Simulation summary

Within r2SCAN (CP2K, on a learned potential's structure, mesh ang: 28, transmission mesh ang: 130), a Σ7(123) grain boundary in Mo with O at interstitial sites 1 and 3 is found to have a resistance-area product of 1.493 fΩ m².
Within r2SCAN (CP2K, on a learned potential's structure, mesh ang: 28, transmission mesh ang: 130), a Σ3(112) twin boundary in Ir with F occupying interstitial position 1 is found to have a resistance-area product of 0.764 fΩ m².
a Σ5(310) grain boundary in Cu with C for its tight atom was studied in r2SCAN (CP2K, on a learned potential's structure), where its resistance-area product equals 0.703 fΩ m².
the Cu Σ17(410) GB (configuration 2) with a monovacancy at the loose site was studied in LDA (SIESTA, on a learned potential's structure, single-ζ), where its resistance-area product equals 0.127 fΩ m².
Within r2SCAN (CP2K, on a learned potential's structure, mesh ang: 28, transmission mesh ang: 130), a Σ11(332) grain boundary in W with B at interstitial site 2, C at interstitial site 3 and Si at the most open substitutional site is found to have a resistance-area product of 2.004 fΩ m².
a Σ13(320) grain boundary in Mo with substitutional C at the loose site was studied in LDA (SIESTA, on a learned potential's structure, single-ζ), where its resistance-area product equals 0.788 fΩ m².
a Σ5(310) iridium grain boundary with co-segregated interstitial boron (site 1) and interstitial carbon (site 2) was studied in LDA (CP2K, on a learned potential's structure, grid ry: 600, mesh ang: 28, transmission mesh ang: 130), where its resistance-area product equals 0.805 fΩ m².
Within LDA (CP2K, on a learned potential's structure), a Ru (10-15) grain boundary with O at interstitial site 1, substitutional C at the loose site and substitutional S at the tight site is found to have a resistance-area product of 0.94 fΩ m².
Within LDA (CP2K, on a learned potential's structure, mesh ang: 28, transmission mesh ang: 130), a Σ9(221) GB in rhodium with B (site 1), N (site 2) and S (site 3) interstitials is found to have a resistance-area product of 0.85 fΩ m².
a Σ11(113) grain boundary in Mo with S in hole 1 was studied in LDA (CP2K, on a learned potential's structure, mesh ang: 28, transmission mesh ang: 130), where its resistance-area product equals 1.127 fΩ m².
Within r2SCAN (our DFT code, on a learned potential's structure), the Mo Σ5(310) grain boundary is found to have a resistance-area product of 0.641 fΩ m².
Within r2SCAN (CP2K, on a learned potential's structure, mesh ang: 28, transmission mesh ang: 130), a (11-23) grain boundary in ruthenium co-doped with O (interstice 1 and the compressed substitutional site) and S (interstice 2), with the expanded lattice site vacant is found to have a resistance-area product of 0.99 fΩ m².
Within r2SCAN (CP2K, on a learned potential's structure, mesh ang: 28, transmission mesh ang: 130), a Σ11(113) grain boundary in Cu with O for its roomy atom and its tight atom taken out, in a 3-fold cell is found to have a resistance-area product of 0.552 fΩ m².
Within r2SCAN (CP2K, on a learned potential's structure, mesh ang: 28, transmission mesh ang: 130), the Ru (10-13) GB with O interstitials at sites 1 and 3 is found to have a resistance-area product of 0.857 fΩ m².
Within LDA (SIESTA, on a learned potential's structure, single-ζ), a Σ9(114) grain boundary in Mo with C in hole 1 and C in hole 3 and S for its tight atom is found to have a resistance-area product of 1.336 fΩ m².
the Ru (10-12) GB co-doped with C (interstitial position 1) and S (large-volume substitutional position) was studied in r2SCAN (CP2K, on a learned potential's structure, mesh ang: 28, transmission mesh ang: 130), where its resistance-area product equals 0.839 fΩ m².
Within r2SCAN (our DFT code, on a learned potential's structure, mesh ang: 28, transmission mesh ang: 130), the B-decorated Σ11(113) boundary in Ir (interstitial position 1) is found to have a resistance-area product of 0.427 fΩ m².
Within r2SCAN (CP2K, on a learned potential's structure, mesh ang: 28, transmission mesh ang: 130), a Σ9(114) grain boundary in Cu, second form, with S for its roomy atom is found to have a resistance-area product of 0.495 fΩ m².
a Σ5(210) grain boundary in Rh with N for its tight atom was studied in r2SCAN (CP2K, on a learned potential's structure, mesh ang: 28, transmission mesh ang: 130), where its resistance-area product equals 0.453 fΩ m².
a Σ3(112) twin boundary in W with Cl occupying interstitial position 1 was studied in r2SCAN (CP2K, on a learned potential's structure, mesh ang: 28, transmission mesh ang: 130), where its resistance-area product equals 1.845 fΩ m².